Computed values

formula & case & method & Σq_Hirshfeld (atoms of reactant 1) [e] & net unpaired spin population on the atoms from the first reactant \\
\hline
the product complex of the gas-phase ligand exchange WHCl4 + AlH3 → WH2Cl3 + AlH2Cl & doublet & ωB97X-V & -0.15 & 0.98 \\